Calculated properties

We ran r²SCAN+rVV10 on Zr9Cs4N12 (P-1, No. 2) and found that its calculated density is 3.51 g/cm³, its energy relative to competing phases is 36 meV per atom, its E_coh is 6.12 eV per atom and its electronic DOS g(E_F) is 0.28 per eV per atom.
When spinel Rh2MgO4 (spin-restricted) is calculated with DFT (r2SCAN), the shear elastic modulus is 57.6 GPa and the modulus of elasticity is 157 GPa.
When Ba4NiO5 (I4/m) (no spin) is calculated with DFT (r2SCAN), the calculated density is 6.20 g/cm³ and the E_coh is 4.83 eV per atom.
When GaCsSe2 (C2/c, No. 15) (carriers: holes) is calculated with PBEsol, with HSE06's band energies, the full-matrix-element hole mobility along the axis where it is largest is 2 cm²/(V s), the hole mobility weighted by the density-of-states effective mass to the power 3/2 is 12 cm²/(V s), the hole transport lifetime τ_tr is 2 fs, the absolute value of the Seebeck coefficient S at p = 10¹⁸ cm⁻³ (p-type, same model) is 680 μV/K and the hole density-of-states effective mass (HSE06 bands) is 4.18 m₀.
We ran DFT (r2SCAN) on Rb2CaCdF6 (P4/mbm) and found that its magnetic moment per atom is 0.0 μB per atom.
When BeZnSiO4 (R3, No. 146) is calculated with DFT (r2SCAN), the formation enthalpy is -2.6 eV per atom.
We ran DFT (r2SCAN) on MgPbF6 (R-3, No. 148) and found that its calculated density is 5.23 g/cm³, its energy relative to competing phases is -34 meV per atom and its E_coh is 3.98 eV per atom.
We ran r²SCAN+rVV10 on the (30-1) surface of GdIn7Se20 (P1) and found that its E_surf is 0.2 J/m^2.
When Li2PrAlO4 (I-42m) is calculated with the free ion's multiplets, the effective paramagnetic moment μ_eff of the isolated f-electron ion at 300 K is 3.6 Bohr magnetons.
When Tc23Ti3Si3 (R3m, No. 160) is calculated with DFT (r2SCAN), the calculated density is 9.92 g/cm³, the energy relative to competing phases is 52 meV per atom, the E_coh is 6.19 eV per atom and the electronic DOS g(E_F) is 0.88 per eV per atom.
We ran DFT (r2SCAN) on Zr2GeO6 (C2/c, No. 15) and found that its B_0 is 205 GPa.
When W5TaNa2N8 (Pmmn, No. 59) is calculated with DFT (r2SCAN), the cell volume per atom is 11 A^3/atom.
When Co2CaSi2 (I4/mmm, No. 139) is calculated with DFT (r2SCAN), the formation enthalpy is -0.5 eV per atom.
We ran HSE06+D3 on MgSnSb2 (I-42d) and found that its calculated E_g is 1.2 eV.
When Ni12Co8Fe3B6 (Fm-3m, No. 225) is calculated with DFT (r2SCAN), the magnetic moment per atom is 0.8 μB per atom.
We ran DFT (r2SCAN) on BaTe2O6 (Cmcm, No. 63) and found that its STH binding energy is 0.72 eV and its separation between the STH level and the top of the valence band is 1.81 eV.